Computed values

film of rhombohedral Ba3W2O9(11-20) on cubic SrS(100) by r²SCAN+rVV10 with HSE06 band edges → valence band lineup (Ba3W2O9 measured from SrS) -1.51 eV, conduction band lineup (Ba3W2O9 measured from SrS) -0.01 eV
film of tetragonal ZnGeP2(110) on tetragonal AgAlS2(110) by r²SCAN+rVV10 with HSE06 band edges (remark: this method missed its lab check) → valence band lineup (ZnGeP2 measured from AgAlS2) 1.05 eV, conduction band lineup (ZnGeP2 measured from AgAlS2) -0.28 eV